| compound | space group | case | functional | result |
|---|---|---|---|---|
| Sc2PdCu2 | I4/mmm | - | DFT-PBEsol | lowest optical phonon at the zone centre (negative if imaginary) 114.7 cm⁻¹ |
| Zr2Al | I4/mcm | - | MACE-MPA-0 (machine-learned potential) | volume 21 Å³/atom |
| BaAg2As4 | Fddd | on the lattice of BaAg2P4 | DFT (LDA) | density of states within about 0.4 eV of the Fermi level 0.150 states/eV per atom |
| PtPd2Mg | P4/mmm | - | DFT (LDA) | formation energy -0.5 eV/atom |